| formula | symmetry | system | theory | remark | result |
|---|---|---|---|---|---|
| HfSi2GeSe8 | Cmm2, no. 35 | - | SCAN | doubtful: it includes the strain energy of another functional's geometry | formation enthalpy -0.32 eV atom⁻¹ |
| LiHfPtAl | F-43m | - | MACE-MPA-0 (machine-learned potential) | - | formation enthalpy -0.86 eV atom⁻¹ |
| ZnCdMg2O4 | Pmmm, no. 47 | - | r2SCAN | without LO-TO splitting | highest optical phonon frequency at Γ 571 1/cm |
| ZnMo4C2P | P-6m2, no. 187 | - | PBEsol | - | volume per atom 12.7 Å³/atom |
| PdBaGe3 | I4mm, no. 107 | uniaxial [110] strain of -2% | SevenNet-l3i5 (machine-learned potential) | - | elastic strain energy 1.207 meV per atom; uniaxial stress (tension positive) -0.871 GPa |
| Hf3Se2 | I4/mmm, no. 139 | - | LDA | - | D(E) averaged from about 0.2 eV below to about 0.2 eV above EF 0.336 states/eV per atom; Voigt–Reuss–Hill shear modulus 56.56 GPa; Young's modulus (Voigt–Reuss–Hill average) 137.7 GPa; elastic stiffness constant C11 210.1 GPa; elastic stiffness constant C12 112.9 GPa; elastic stiffness constant C13 41.71 GPa |
| NiPtGeSi | Pmn21, no. 31 | - | HSE06 | - | D(E) averaged from about 0.2 eV below to about 0.2 eV above EF 0.230 states/eV per atom |
| TiHfGe | I4/mmm, no. 139 | - | SevenNet-l3i5 (machine-learned potential) | - | Voigt–Reuss–Hill shear modulus 44.85 GPa; Young's modulus (Voigt–Reuss–Hill average) 119.8 GPa; elastic stiffness constant C11 159.0 GPa; elastic stiffness constant C12 104.2 GPa; elastic stiffness constant C13 93.69 GPa; elastic stiffness constant C33 194.8 GPa |
| chalcopyrite MgSiAs2 | - | - | r2SCAN | - | formation enthalpy -0.43 eV atom⁻¹ |
| Y4InAl2N7 | R3m | on the lattice of Sc4InAl2N7 | PBEsol0 | - | calculated VBM–CBM gap 2.06 eV |
| Al4Sr | I4/mmm, no. 139 | - | LDA | - | calculated VBM–CBM gap 0.00 eV |
| LiZn2GaMg | I-4m2 | - | PET-MAD-S 1.6 (machine-learned potential) | - | lowest optical phonon frequency at Γ (imaginary shown as negative) 79.02 1/cm |
| MoWTaAg | Pmmm, no. 47 | - | PET-MAD-S 1.6 (machine-learned potential) | - | lowest optical phonon frequency at Γ (imaginary shown as negative) 97.11 1/cm |
| Y4Au3Li | P4/mmm | -2.4% biaxial strain in the (001) plane | PBEsol | without LO-TO splitting | highest optical phonon frequency at Γ 332 1/cm |
| TiSSe | Pnma | - | HSE06 | - | calculated Eg^dir 0.891 eV |
| BiCdRbI6 | P312, no. 149 | at a pressure of 6 GPa | r2SCAN | - | a-axis length 7.497 Å; lattice parameter c 6.852 Å; mass per unit volume 5.816 g/cc; mean nearest-neighbour distance 2.946 Å; shortest Cd–X distance (X in the first shell) 2.896 Å; maximum first-shell bond length around cadmium 2.896 Å |